Computed values

formula & symmetry & theory & remark & formation energy referenced to the I-4 phases of Ag2LiPO4 and Au2LiPO4 [meV/atom] \\
\hline
AgAuLiPO4 & No. 82 & MACE-MPA-0 (machine-learned potential) & doubtful: the cell and its end members may not have kept one structure & -1.176 \\